Q: What does RPBE//rev-vdW-DF2 give for Rh(CH₂CHCH₂)₂(CH₂CHCH)* dissociation into Rh(CH₂CHCH₂)₂* and CH₂CHCH* on Rh(100) (remark: this method puts whole depositions too far uphill; a bond is so stretched that an adsorbate may be little more than its pieces)?
A: The reaction energy (each species adsorbed separately) is -0.46 eV.

Q: What does r²SCAN give for an O atom (bonded to 1 In, 1 Ga and 2 Zn; 2.89 Å from the defect) at an O vacancy (charge +2; the missing O was bonded to 1 In, 1 Ga and 1 Zn; nearest metals Zn at 1.9 Å, In at 2.2 Å, Zn at 2.5 Å, Ga at 3.1 Å and Zn at 3.4 Å) in a-InGaZnO₄ model prepared by cooling at 270 K/ps (remark: such values missed their lab check; a learned potential made the glass; includes a lasting rearrangement of the glass)?
A: The quadrupole coupling C_Q of ¹⁷O is 3.06 MHz and the field-gradient asymmetry η is 0.77.

Task: estimate the r2SCAN+rVV10//rev-vdW-DF2 result for the reaction Ti(CH₃)Cl₃* + AlH₃* → Ti(CH₃)Cl₂* + AlH₃Cl* on the Al-terminated Al₃Ti(110) surface (remark: the same calculation in rev-vdW-DF2 missed its lab check).
Answer: activation barrier from the separately adsorbed reactants 0.72 eV

Q: What does RPBE give for Ru_Si at the Σ9 (221)[11̄0] STGB in fluorite-structured CoSi₂ (A = 1.27 nm² per solute) (remark: not checked against measurements)?
A: The Rice-Wang change in the work of separation per solute atom (negative if embrittling) (solute at its most stable site on either fracture surface) is 0.36 eV.